{"formula": "amorphous Rh65Ti35", "case": "melt-quenched", "xc": "PBEsol", "remark": "one sample is partly crystalline; a learned potential made the glass", "typical Ti–Ti nearest-neighbor distance [Å]": 2.99, "typical d(Ti–nearest Rh) [Å]": 2.45, "typical Rh–Rh nearest-neighbor distance [Å]": 2.63}